{"compound": "InGaZnO4", "space_group": "P2/m", "system": "fluorine in an interstitial position (F_i), Ga and Zn ordered in rows, charge +2, spin 3/2, about Cs symmetry, nucleus: Ga with 5 O at 1.89 to 2.10 Å, 1.9 Å from the atom with the most spin", "method": "DD-PBE0 on HSE06 geometries", "remark": "the isotropic part lacks core polarization", "Fermi contact term for ⁶⁹Ga [MHz]": -35.1, "⁶⁹Ga anisotropic hyperfine parameter b (A∥ = a + 2b) [MHz]": -0.94}
{"compound": "GaN", "system": "nitrogen–gallium divacancy (V_N–V_Ga), charge +3, spin 3/2, about Cs symmetry, nucleus: Ga with 4 N at 1.93 to 1.95 Å, 1.93 Å from the atom with the most spin, mean of 2 alike", "method": "HSE06", "remark": "a state with opposed spins is lower; the ground state is unsure; the isotropic part lacks core polarization", "Fermi contact term for ⁶⁹Ga [MHz]": -37.5, "⁶⁹Ga anisotropic hyperfine parameter b (A∥ = a + 2b) [MHz]": -0.45}